Calculated properties

| crystal | method | remark | rate per path of hopping along the step's foot (25 °C) [s⁻¹] | rate per path of hopping along the step's foot (100 °C) [s⁻¹] | rate per path of hopping along the step's foot (250 °C) [s⁻¹] | rate per path of hopping along the step's foot (400 °C) [s⁻¹] |
|---|---|---|---|---|---|---|
| a single Rh adatom at an A step (with a square microfacet), with Ag in every second site of its edge, of Rh(111) | transition-state theory on RPBE with PBEsol's prefactor | the same calculation in r2SCAN+rVV10 missed its lab check on barriers; the adatom is metastable, as it's lower once it enters or rearranges the surface; the added element's arrangement is assumed | 11 | 2300 | 1e+06 | 2.9e+07 |
| isolated Ru adatom at a close-packed step edge of Ta(110) | transition-state theory on RPBE with PBEsol's prefactor | the same calculation in r2SCAN+rVV10 missed its lab check on barriers | 2300 | 140000 | 1.6e+07 | 2.1e+08 |